Simulation summary

Crystal  Space group  Case  Method  Remark  Result
amorphous SiO2 with 4.1 F per nm²  -  etch step (*O)SiF3 + HF(g) + HF(g) → *OH + HF(g) + SiF4(g) (HF breaking the last Si-O back bond, with a second HF as the proton's relay; once the site has reacted with 2 HF), at the Si that starts bonded to F at 1.56, F at 1.57, F at 1.57 and O at 1.60 Å, whose 1.60 Å bond breaks, 1.45 nm² cell  r2SCAN+rVV10  one patch of a glass that a learned potential made; one site of one small amorphous model; the surface is metastable, as it has a lower form  lower bound on the transition state's imaginary frequency 754 cm-1
gaseous BH3(PH3)  -  name: trihydrido(phosphine)boron  G0W0@ωB97X-D3(BJ)//ωB97X-D3(BJ)  -  binding energy of occupied level 1 (counted from the highest, with levels of like energy grouped) 11.4 eV; binding energy of occupied level 2 (counted from the highest, with levels of like energy grouped) 11.6 eV; binding energy of occupied level 3 (counted from the highest, with levels of like energy grouped) 15.4 eV; binding energy of occupied level 4 (counted from the highest, with levels of like energy grouped) 17.1 eV
MoO₂Cl₂* → MoOCl₂* + O* on Mo(321) precovered with 12.6 NH/nm²  -  slab cell with a surface area of 1.11 nm²  rev-vdW-DF2  this method missed its lab check on clean surfaces' barriers; a bond is so stretched that an adsorbate may be little more than its pieces; it may split as it lands; the barrier may be far too high, as the path may not begin at the reactant's lowest pose; the layer rearranges into a higher form than its reference, and a lower one may exist; the barrier may be far too high, as the top wasn't joined to the reactant; no saddle, as the path falls straight to the products  energy of the proposed path's top above the adsorbed reactant 0.69 eV
Co diffusion in Rh (bulk)  -  -  r²SCAN  this method missed its lab check  energy of the substitutional Co above the most stable state of Co there 0.00 eV; energy of the pair of substitutional Co and a vacancy on Rh sites above the most stable state of Co there 1.79 eV
bare tetragonal W2N(001), of the β-Mo2N type  -  ordered monolayer of the thiol C4H10S (R-SH → RS* + ½ H2, R = butyl), 3.64 molecules per nm², 2 per cell  BEEF-vdW on rev-vdW-DF2 geometries  this kind of calculation missed its lab check; such changes were mostly too negative  change in work function on coating -0.77 eV
rutile TiO₂  -  technetium at the titanium position (TcTi), net magnetization 3 μB (q = 0), 2 μB (q = -1)  HSE  depends on the cell's size  mass-weighted displacement ΔQ between the charge states (0/-1) 2.31 amu^½ Å; largest displacement of an atom between the charge states (0/-1) 0.16 Å
bare β-Ga2O3(010)  -  ordered monolayer of the phosphonic acid C12H27O3P (R-PO(OH)2 → RPO3H* + H*, R = dodecyl, H* on a surface anion), 1.46 molecules per nm², 1 per cell  r2SCAN+rVV10 on rev-vdW-DF2 geometries  not checked against measurements; the uncoated surface has a lower, rebuilt form; protons moved, so the layer isn't quite the equation's product  reaction energy per molecule (from the uncoated surface and the gas, negative if favourable) -5.51 eV
bare Co(0001)  -  ordered monolayer of the phosphonic acid C11H26NO3P (R-PO(OH)2 → RPO3H* + ½ H2, R = 11-aminoundecyl), 4.76 molecules per nm², 1 per cell  rev-vdW-DF2  -  number of gauche bonds in the tails 0 per cell; mean number of bonds to the surface 2 per molecule; mean bond length from the molecule's O to the surface's Co 2.04 Å
Cl2 adsorbed on hydroxylated monoclinic HfO2(001), with 7.6 bridging OH per nm²  -  coverage 0.95 per nm², intact  RPBE-D3//r2SCAN+rVV10  not checked against measurements  adsorption energy (negative if bound) -0.40 eV
Zn2SnO4  P4122  Ni on Sn's site  HSE  this method missed its lab check  lowest stable charge -2 e
hydroxylated α-Al₂O₃(0001) termination with 15.3 μ-OH/nm²  -  surface O atom (bonded to 2 Al, and to Ti of the adsorbate; level with the adsorbate-free surface's top heavy atom; one of 2 alike) beside the adsorbed product of the step O-H* + O-TiCl3* → (O)2TiCl2* + HCl (earlier: TiCl4 binds at O-H and loses Cl as HCl), surface coverage 0.73 nm⁻²  r2SCAN on r2SCAN+rVV10 geometries  the product may have lower forms  Bader charge of O (ground state) -1.33 e; Bader charge of O (with the core hole, counting its charge) -0.82 e; range of the initial-state O 1s shifts over the like atoms (highest less lowest) 0.35 eV
O dangling bond (backed by three Hf) with added H near the interface of amorphous HfO2 on monolayer WS2  -  1.5 Å deep in a-HfO₂, measured from interface 2  HSE06+D3(BJ)  one site in one model; a lower structure may be missing; not checked against measurements  passivation reaction energy (negative if exothermic) exchanging atoms with H2 molecules (Fermi level at mid-gap of monolayer WS2) -1.63 eV
bare Si(111), with adatoms and rest atoms (2×2)  -  surface Si atom (bonded to 3 Si, and to C of the adsorbate; 1.1 Å below the adsorbate-free surface's top heavy atom) beside intact adsorbed acetic acid, coverage 0.65 per nm²  r2SCAN+rVV10  the real surface's full reconstruction is left out; at best metastable, as a reacted form is lower; a bond of the surface opens  shortest bond length Si-Si 2.33 Å; longest bond length Si-Si 2.35 Å; bond length Si-C (to the adsorbate) 1.97 Å
CdTe  -  complex of arsenic at the tellurium position and arsenic at the tellurium position (AsTe–AsTe), charge +2, atom: Cd with 1 As at 2.63 Å and 3 Te at 2.73 to 3.23 Å, 2.6 Å from the defect  r²SCAN  -  Bader charge of Cd (ground state) 0.56 e; change in the Bader charge of Cd (from the perfect crystal) -0.04 e
pristine p(2×2)-reconstructed Ge(100) with buckled dimers  -  C atom (bonded to 3 C and Ru) of intact adsorbed Ru(EtCp)2, surface coverage 0.78 nm⁻²  HSE06 ΔSCF on r2SCAN+rVV10 geometries  not checked against measurements; partly dissociated, with a bond stretched by over 18%; less sure, as electrons probably drifted into a level that the hole pulls down  core-level C 1s binding-energy shift (relative to C bonded to 3 C and Ru in gaseous Ru(EtCp)2) 0.05 eV
dangling bond on an As atom bonded to two Ga atoms and one In atom close to the In₀.₅Ga₀.₅As(110)/Al₂O₃ interface  -  1.1 Å into the In0.5Ga0.5As from interface 2, the lower (110) face of In0.5Ga0.5As against Al2O3, total charge 0, reaction: As-H → bare As + H in a nearby bond  r2SCAN + transition-state theory with a kT/h prefactor  one path at one site in one model; the products have a lower arrangement; not checked against measurements  log10 of the zero-point-corrected reverse rate per second (at 125 °C) 8.8; log10 of the zero-point-corrected reverse rate per second (at 400 °C) 10.7